Computed values

| compound | space group | case | method | remark | net spin moment of the cell [μB] | largest spin moment on one atom [μB] |
|---|---|---|---|---|---|---|
| CaF2 | Fm-3m | Gd dopant on a Ca site, 1-in-8 replacement | DFT (PBEsol) | doubtful | 6.815 | 6.372 |